## MgO (magnesium oxide) (Fm3̄m, cubic), knocked-on oxygen atom, coordination 6 Mg, 184-atom box, 0 K, recoil angle ≈3° to [211] and 33° to a PKA-to-neighbor bond vector, impact parameter b = 1.1 Å for Mg 1.8 Å ahead
r2SCAN molecular dynamics results
remark: this method missed its lab check in oxides
TDE for any surviving defect: 41.0 eV
displacement threshold energy Ed for creating a Frenkel pair of any atom: 41.0 eV